Cl2 adsorbed on the amorphous Al2O3 surface carrying 7.2 OH per square nanometre, intact molecule, surface coverage 0.90 nm^-2
functional: r2SCAN+rVV10
remark: not checked against measurements; one small patch, and a learned potential made the glass; the surface is metastable, as it has a lower form
ΔE_ads (negative means binding): -0.66 eV

adsorbed MoOCl4 on hydroxylated anatase-TiO2(001), 4.7 terminal OH/nm², intact molecule, surface coverage 0.78 nm^-2
functional: rev-vdW-DF2//r2SCAN+rVV10
remark: not checked against measurements; the real surface's reconstruction is left out
ΔE_ads (negative means binding): -0.90 eV